Simulation summary

Within DFT (PBEsol), Hf4ZnGaN2 (P-6m2) is found to have an E_form of -1.13 eV/atom. Within DFT (LDA), YAuC2 (Amm2) (remark: doubtful: it relaxed to a cell whose proportions differ from the given one's by over 8%) is found to have an E_form of 0.22 eV/atom. Pb2Sn2TeS2Se (Cm) was studied in PET-OMAD-S (machine-learned potential), where its E_form equals -0.44 eV/atom. Hf3Si (Pm-3m) was studied in hybrid DFT (HSE06) (remark: doubtful: it includes the strain energy of another functional's geometry), where its E_form equals -0.24 eV/atom. B3NP2 (Imm2) was studied in Hartree-Fock, where its calculated minimum direct band gap equals 8.259 eV. Within hybrid DFT (HSE06), RbNaGe2H6 (Pm) is found to have a calculated VBM–CBM gap of 3.00 eV. Within hybrid DFT (HSE06), Fr2KBiH2F4 (I4/mmm) is found to have an average volume per atom of 23.1 Å^3/atom. Within DFT (PBEsol), Ag4Au2TaNbSe4S4 (Pmm2) is found to have an average volume per atom of 26.7 Å^3/atom. SnGe4Si (Imm2) (at 1.5 GPa) was studied in GFN1-xTB (tight binding), where its average volume per atom equals 24.7 Å^3/atom. Ca2PbSe3 (P-3m1) was studied in OFR2, where its E_form equals -1.63 eV/atom. YTiN2 (R-3m) was studied in DFT (r2SCAN), where its E_form equals -1.85 eV/atom. Within DFT (PBEsol), IrAu3 (Pm-3m) is found to have an avg. Fermi velocity vF of 3.885 10⁵ m/s, a G_VRH of 28.27 GPa, a Hill Young's modulus EH of 81.26 GPa, a C11 of 232.3 GPa, a C12 of 208.1 GPa and a C44 of 49.27 GPa.